DFT results

At the SevenNet-0 (machine-learned potential) level, trigonal ScCu2AlO4 (P312, #149) shows an atomic volume of 11.6 Å³/atom.

According to LDA+SOC, TaMoSe4 (P-6m2) (-0.75% biaxial strain in the (0001) plane) has a density of states within about 0.2 eV of the Fermi energy of 0.408 states/eV per atom.